{"formula": "Lu2O2Te", "sg": "Pmmn", "xc": "DFT (PBEsol)", "volume [Å³/atom]": 18.8}